Calculated properties

Compound, Symmetry, Case, Method, Remark, Result
Pb3Sn2S3Se2, I4mm, -, PBEsol, without LO-TO splitting, top zone-centre optical mode 205 1/cm
Ba2WO5, Pnma, "Mn substituting for W, 1 in 4", PBEsol, -, substitution energy 4.93 eV
FeB-type HfSi, -, "(001)-oriented surface, 10.4 Å thick film", rev-vdW-DF2, -, DOS near E_F (about ±0.2 eV) 0.617 states/eV per atom
BaZnGa, "P6_3/mmc, no. 194", "(11-20)-oriented surface, 4.4 Å thick film", PBEsol, -, DOS near E_F (about ±0.2 eV) 1.328 states/eV per atom
Pd2NiAu, "R-3m, no. 166", "(11-20)-oriented surface, 8.3 Å thick film", HSE06, "doubtful: the cells may be in different spin or electronic states, so their differences needn't come from the stated change", DOS near E_F (about ±0.2 eV) 0.264 states/eV per atom; spin polarization near the Fermi level -24.99 %; largest on-site spin moment 1.450 Bohr magnetons
TiSn3S6Te2, "P3m1, no. 156", "neutral native Te interstitial, supercell size: 36 atoms, reference: pure elements", HSE06+D3(BJ), doubtful: it includes the strain energy of another functional's geometry, E_f 1.58 eV
HfCo6Ge4Si2, "P312, no. 149", "Pb atom occupying a Ge lattice site (site 1 of 3), substitution level 1/12", HISS, "doubtful: the cells may differ in a second way, such as a distortion that only some of them made, so their differences needn't come from the stated change", DOS near E_F (about ±0.4 eV) 0.281 states/eV per atom
PbCd5Se6, "R3, no. 146", -, DSH+SOC, -, calculated largest E_g near the Fermi energy 1.524 eV; calculated energy of the lowest unoccupied state relative to the highest occupied state 1.524 eV
Ni2CuAl2, "P3m1, no. 156", "(11-20)-oriented surface, 4.0 Å thick film", r²SCAN+rVV10, -, work function Φ 4.65 eV
V4CrIr5, P4/mmm, "(110) surface, 7.6 Å film", PET-OMat-S (machine-learned potential), -, surface formation energy 2.84 J m⁻²
IrRhPd, "P-3m1, no. 164", -, PET-OMat-S (machine-learned potential), -, E_f 0.00 eV per atom
Cu7Si, Fm-3m, "Ge substituting for Si, 1 in 4", PBEsol, -, substitution energy 0.38 eV
Nb4AlC3, P63/mmc, -, r²SCAN+SOC, -, DOS near E_F (about ±0.4 eV) 0.312 states/eV per atom
Mo2GaC MAX phase, -, "Cu atom occupying a Ga lattice site, substitution level 1/8", PET-OMat-S (machine-learned potential), -, substitution energy 0.93 eV
MgInSnBi, P4mm, "(110) surface, 9.7 Å film", r2SCAN, -, average nearest-neighbor distance ⟨d_NN⟩ 3.072 Å; z_max − z_min of the slab's atomic positions 7.608 Å; minimum atomic pair distance r_min 2.912 Å
La4PdPt3Ge4N4, "I-42m, no. 121", -, PBEsol, -, DOS near E_F (about ±0.4 eV) 0.357 states/eV per atom; energy relative to the composition-weighted average of LaPdGeN and LaPtGeN in their P4/nmm forms -3.726 meV/atom